- Mg2ZnO3, slab model of the (001) surface, thickness ≈ 13 Å, indexed as {100} in the underlying cubic cell: hybrid DFT (HSE06) calculated band gap 3.13 eV
- CdHgS2 in Pna21, (100) surface, 3.6 Å film: sX-LDA calculated band gap 2.09 eV
- NbAu2 in Cmmm: BEEF-vdW calculated band gap 0.00 eV
- Al2GaPAs2 (010) in Imm2, d_slab = 5.9 Å: DFT (PBEsol) calculated band gap 0.36 eV
- Cu2SiTe3 (100) in Imm2, d_slab = 4.2 Å: hybrid DFT (HSE06) calculated band gap 1.51 eV
- Nb8Mn (100) in I4/mmm, d_slab = 19.3 Å: DFT (r2SCAN) calculated band gap 0.00 eV
- HfCoSi in I4/mmm: DFT (PBEsol) calculated band gap 0.00 eV
- Y2Al3 in Cmcm: hybrid DFT (HSE06) calculated band gap 0.00 eV